{"formula": "ordered Cs0.5K0.5Br", "sg": "#123", "xc": "PBE+D3", "remark": "doubtful: it includes the strain energy of another functional's geometry", "enthalpy of mixing ΔH_mix from the Fm-3m end members KBr and CsBr [meV atom⁻¹]": 33.70}